crystal	space group	system	observed	theory	remark	calculated smallest valence-to-conduction band gap at the same k-point [eV]
monoclinic InSbF6	C2/m, monoclinic	+0.75% shear strain between [100] and [010]	-	MGGAC	doubtful: the cell may not be fully relaxed	4.125
rock-salt magnesium selenide	-	+1.2% uniaxial strain along [001]	unstrained MgSe (zinc blende, F-43m): band gap 4.05 eV (300 K)	GLLB-SC	-	4.510